Calculated properties

slab model of the antipolar orthorhombic Pbca HfO2 (201) surface (free-standing, 7 cation layers), orientation given in the axes of a 10.0 × 5.2 × 5.0 Å cell, both faces clean | one-shot HSE06 on r2SCAN+rVV10 orbitals and geometries (remark: not checked against measurements; the k-mesh can miss a band edge) | ionisation energy (mean of both faces) 6.84 eV | electron affinity (mean of both faces) 1.52 eV | calculated band gap (counting any surface states) 5.3 eV
a free-standing (111) film of 5 cation layers cut from monoclinic (P21/c) Hf0.5Zr0.5O2, Hf and Zr in alternate planes, with 2 × (O replaced by 2 F) on each face per 49 Å² cell | one-shot HSE06 on r2SCAN+rVV10 orbitals and geometries (remark: this method missed its lab check; the k-mesh can miss a band edge) | ionisation energy (from the bulk band edge, face with the higher vacuum level) 9.25 eV | ionisation energy (from the bulk band edge, face with the lower vacuum level) 9.19 eV
M-phase (P21/c) ZrO2 (011) film with 8 layers of metal ions and vacuum on both sides, peroxide-type oxygen adsorption on both sides, 3 O per side per 38 Å² cell | r2SCAN+rVV10 (remark: not checked against measurements; the k-mesh can miss a band edge) | ionisation energy (mean of both faces) 7.08 eV | electron affinity (mean of both faces) 3.41 eV | calculated band gap (counting any surface states) 3.7 eV